Calculated properties

crystal & space group & system & functional & remark & result \\
\hline
amorphous In-Ga-Zn oxide (In:Ga:Zn = 2:1:3) & - & O atom (of a hydroxyl; neighbours In at 2.16 Å (which has 6 O), In at 2.20 Å (6 O), In at 2.36 Å (6 O); H at 0.975 Å; 0.98 Å from the defect) at interstitial H (charge +1; as a hydroxyl; nearest metals In at 2.5 Å, Zn at 2.6 Å, In at 2.6 Å, Zn at 2.7 Å and Zn at 2.8 Å) & HSE06 on r2SCAN geometries & such values missed their lab check; a learned potential made the glass & C_Q (e²qQ/h) of ¹⁷O -5.95 MHz; asymmetry parameter of the nuclear quadrupole interaction 0.68 \\
wurtzite GaN & P63mc & Li on Ga's site next to Sc on Ga's site, net spin 2 μB at charge 0 and 1 μB at charge -1 & HSE06 & the spin is unsure; such energies were too low in their lab check & vertical luminescence energy for conduction-band electron capture, initial defect charge 0 1.94 eV; vertical hole photoionization energy of the defect in charge state 0 1.27 eV \\
H$_3$PO$_4$-mediated hydrolytic B-O cleavage of B(OH)F-OSi(OH)$_3$ (a cluster representing borosilicate glass) in water & - & microsolvated by 3 extra waters, 1 mol/L etchant, associative route & ωB97M-V/C-PCM//B3LYP-D4 & this method missed its lab check; rough, as its top isn't a saddle & Gibbs free energy barrier at 25 °C (largest rise from the reactants or any preceding minimum, including off-path minima) 52.8 kJ mol⁻¹; log10(k$_{Eyring}$/s⁻¹) per bond at 25 °C with 1 mol/L etchant 3.5 \\
gaseous Co(CO)2 & - & name: dicarbonylcobalt & G0W0@ωB97X-D3(BJ)//ωB97X-D3(BJ) & not checked against measurements & E$_B$ of occupied level 1 (numbered from the HOMO, degenerate levels grouped) 6.8 eV; E$_B$ of occupied level 2 (numbered from the HOMO, degenerate levels grouped) 7.6 eV; E$_B$ of occupied level 3 (numbered from the HOMO, degenerate levels grouped) 7.8 eV; E$_B$ of occupied level 4 (numbered from the HOMO, degenerate levels grouped) 8.5 eV; E$_B$ of occupied level 5 (numbered from the HOMO, degenerate levels grouped) 8.6 eV; E$_B$ of occupied level 6 (numbered from the HOMO, degenerate levels grouped) 9.3 eV \\
the aqueous equilibrium [Fe(H2O)6]³⁺ + C4H13N3 ⇌ [Fe(C4H14N3)(OH)(H2O)3]³⁺ + 2 H2O & - & ligand, in any protonation state: diethylenetriamine & LC-ωPBE-D3(BJ)/SMD//B3LYP-D4 with no outer waters & the same calculation in ωB97M-V/SMD missed its lab check; the method's mean absolute error on like measurements is 10.4 log units & decadic logarithm of the complexation constant at 25 °C 31.3 \\
C-doped antipolar Pbca Hf$_{0.5}$Zr$_{0.5}$O$_2$ (1.56% of anion sites) with charge-compensating vacancies on 1.56% of the O sites & - & stress-free, Hf$_{16}$Zr$_{16}$CO$_{62}$ SQS supercell, one configuration & r2SCAN+rVV10 & - & average effective coordination number of Hf 6.7; mean bond length of hafnium atoms 2.134 Å; average effective coordination number of Zr 6.7; mean bond length of zirconium atoms 2.150 Å; average effective coordination number of O 3.4; mean bond length of oxygen atoms 2.140 Å \\
monoclinic HfO2 & P21/c & interstitial H next to interstitial O, net spin 0 μB at charge +1 and 1 μB at charge 0, in a metastable form at charge 0 & r²SCAN & one charge is never the lowest (negative U); from an extrapolated curve; such barriers missed their lab check, and real ones can be far lower & classical barrier to electron trapping by the defect in charge state +1, from configuration-coordinate curves 0.02 eV; Marcus barrier for electron capture in charge state +1 0.00 eV \\
H/Si(100)-(2×1) at 1 ML coverage (one H on each dimerized Si) & - & band of the symmetric C-H stretch of CH2 bonded to C and N (3 modes per cell) at the reacting site after the step Si-H* + Hf(NEt2)4 → Si-Hf(NEt2)3* + HNEt2, 1.2 nm² supercell & rev-vdW-DF2 & the product may have lower forms & ω$_{harm}$ (intensity-weighted mean) 2847 cm^-1 \\
clean (10$\bar{1}$0)-oriented AlN surface & - & C atom (in C9H24HfN3; bonded to 3 H and N; C-N 1.45 Å; one of 2 alike) of reacted Hf(NEtMe)4 (split into C9H24HfN3 (on Al and N) and C3H8N (on Al)), surface coverage 0.59 nm⁻² & HSE06 ΔSCF on r2SCAN+rVV10 geometries & its lab check passed, but had no case like this; other products may be lower & BE(C 1s) relative to E$_{vac}$ of the surface prior to adsorption (single-line experimental calibration) 290.94 eV \\
Sn–O bond cleavage in SnF$_3$-OSn(OH)$_3$ (a cluster model of SnO$_2$) by HF together with H$_3$O⁺ in aqueous solution & - & 3 extra explicit H2O, [preassociated etchant] = 1 M, via initial coordination of the entering group to the metal & ωB97M-V/SMD//B3LYP-D4 & this method missed its lab check; a structure keeps a stray imaginary mode; includes the metal's uptake of water; the metal may hold too few waters; forms with a further bridge, which can be much lower, were left out & E$_{el}$(product complex) − E$_{el}$(separated reactants) -272.9 kJ mol⁻¹ \\
GaMe3 adsorbed on GaAs(110), with one OH on each top Ga and one H on each top As & - & adsorbed without dissociation, 0.74/nm² & r2SCAN+rVV10 & the surface is metastable, as it has a lower form; at best metastable, as a reacted form is lower in r2SCAN+rVV10 & shortest bond from adsorbate Ga to surface O 2.09 Å; largest change in gallium-carbon bond length on adsorption 0.029 Å \\
HfO$_2$/SiO$_2$/Si(001) & - & O atom (bonded to 1 Si at 1.62 Å and 1 Sb at 2.01 Å with an angle of 148°; bonded to the added Sb; 0.1 Å into the amorphous SiO2 from the Si/SiO2 interface at the channel's upper face) at a Si dangling bond (backed by two Si and one O) with Sb in place of the Si (charge 0; 0.3 Å into the Si from the Si/SiO2 interface at the channel's upper face) in a stack & r2SCAN ΔSCF on HSE06 geometries & atoms' shifts narrowly missed their lab check; one small model of the interface & XPS binding-energy shift of O 1s from the same atom's defect-free value -0.91 eV \\
gas-phase dissociative ionization e⁻ + PMe2(OSiMe3) → PMe2 + OSiMe3⁺ (rearranged) + 2 e⁻ & - & - & CCSD(T)//ωB97X-D3(BJ) & not checked against measurements & thermochemical threshold E$_{th}$(0 K) 10.37 eV \\
amorphous InGaO_x (In/Ga = 2/1) & - & O atom (bonded to 2 In and 1 Ga; to 3 In and 1 Ga without the defect; 2.74 Å from the defect) at an O vacancy holding two H (charge +2; as one H on metal and a hydroxyl; the missing O was bonded to 1 In and 2 Ga; nearest metals Ga at 2.0 Å, Ga at 2.1 Å, In at 2.4 Å, In at 3.0 Å and Ga at 3.7 Å) & LAK on r2SCAN geometries & such values missed their lab check; a learned potential made the glass & C_Q (e²qQ/h) of ¹⁷O 4.85 MHz \\
hydroxylated monoclinic ZrO$_2$(001) (bridging OH density 7.5 nm⁻²) & - & band of the antisymmetric deformation of CH3 bonded to Si (6 modes per cell) at the reacting site after the step O-H* + SiMe3(NMe2) → O-SiMe3* + HNMe2, 1.1 nm² supercell & r2SCAN+rVV10 & such values missed their lab check in r2SCAN+rVV10; the product may have lower forms & ω$_{harm}$ (intensity-weighted mean) 1454 cm^-1; harmonic wavenumber after deuteration (H → D) 1049 cm^-1 \\
reaction Ru(acac)2(CO)2* + O* → Ru(CH3C(O)CHC(CH2)O)(acac)(CO)2* + OH* on Ru(10-11) & - & acac: acetylacetonate & optB88-vdW//rev-vdW-DF2 & this method puts whole depositions too far uphill & reaction energy relative to isolated adsorbed species, without coadsorbate interactions -0.33 eV \\